formula; symmetry; case; theory; remark; result
LaCoC2; Cc, No. 9; -; r2SCAN + SOC; The undoped crystal's own electrons and holes change the coefficient by 10 μV/K or more up to 10²⁰ per cm³ at 300 K, up to 10²¹ at 600 K and up to 10²¹ at 900 K, and the second set's often at heavier doping and lower temperature too. Those values, of which some even have their sign reversed, hang on the gap, and on giving electrons and holes the same relaxation time. r2SCAN usually makes a gap too narrow. HSE06 gives these bands a gap of 0.31 eV; "zero-doping Seebeck coefficient at 300 K in the third most conductive principal direction -169 μV/K; zero-doping Seebeck coefficient at 600 K in the third most conductive principal direction -161 μV/K; zero-doping Seebeck coefficient at 900 K in the third most conductive principal direction -125 μV/K"
Sr3ErRhO6; R-3c, No. 167; at T = 300 K; r²SCAN; -; "median mean free path of heat-carrying phonons 30 nm; median speed of heat-carrying phonons 2.9 km s⁻¹; median τph (heat carriers) 8.5 ps"